DFT results

PBE+D3(BJ) predicts that a freestanding sheet of rhombohedral ordered InSe₀.₅S₀.₅ (R3m, #160) (4 ML) has a cleavage energy of 0.31 J/m².
PBE+D3(BJ) predicts that a freestanding sheet of rhombohedral antimony(III) telluride (R3̄m, #166) (3 ML) has a cleavage energy of 0.48 J/m².
r²SCAN+D3(BJ) predicts that a freestanding sheet of monoclinic ordered In₀.₂₅Ga₀.₇₅Se (Cm, #8) (thickness 1 layer) has a cleavage energy of 0.25 J/m².
PBE+D3(BJ) predicts that a freestanding sheet of trigonal ordered GaTe₀.₅Se₀.₅ (P3̄m1, #164) (3 ML) has a cleavage energy of 0.34 J/m².
PET-OMAD-S+D3(BJ) (machine-learned potential) gives a freestanding sheet of monoclinic Bi₃SbTe₆ (Cm, #8) (2 ML) a cleavage energy of 0.74 J/m².
DFT (LDA) gives a freestanding sheet of rhombohedral yttrium sesquiselenide (R3̄m, #166) (3 ML) a cleavage energy of 0.18 J/m².
optB88-vdW gives a sheet of HfTaS2Se2 (Pm) (2 layers) a cleavage energy of 0.47 J/m².
DFT (LDA) predicts that a freestanding sheet of rhombohedral MoSeTe (R3m, #160) (thickness 1 layer) has a cleavage energy of 0.27 J/m².